Crystal	Space group	Method	Result
C₁₂H₁₄N₄O₆	P1̄	r2SCAN+rVV10	energy of formation -0.4 eV per atom
Li₂PbIrO₆	R3	r2SCAN shifted to the HSE06 gap	refractive index at long wavelengths 3.05; electronic permittivity 9.29; refractive index at 589 nm 2.86; birefringence at long wavelengths 0.163; birefringence at 589 nm 0.769; onset of direct absorption at 1 per μm 1.39 eV
Mo₂OCl₈	C2/m	r2SCAN+U+rVV10	electron mass (at 3° from a) 2.2 m_e; electron mass (along b) 3.1 m_e; electron mass (at 3° from the normal to the ab plane) 14 m_e
La₂MnScS₆	P2₁/c	r2SCAN shifted to the HSE06 gap	calculated onset above band gap 0.04 eV; onset of direct absorption at 10 per μm 1.77 eV; direct absorption at 589 nm 8.2 per μm; efficiency of an ideal solar cell 0.5 μm thick by direct absorption 25.4 %
Ba2Co12Si7	P-6	r2SCAN	energy of formation -0.1 eV per atom
La₂In₂Sn	C2/m	r2SCAN	resistivity times mean free path along worst axis 166 ×10⁻¹⁶ Ω m²
C₆H₁₆N₆O₁₀Zn	C2/c	r2SCAN+rVV10	hole mass (at 3° from c) 23 m_e; hole mass (along b) 40 m_e
TiW	Pmmn	r2SCAN	electrons per atom (filled shells, Ti 3d) 2.9; band centre from the Fermi level (filled shells, Ti 3d) -1.39 eV; electrons per atom (filled shells, W 5d) 5.1; band centre from the Fermi level (filled shells, W 5d) -2.17 eV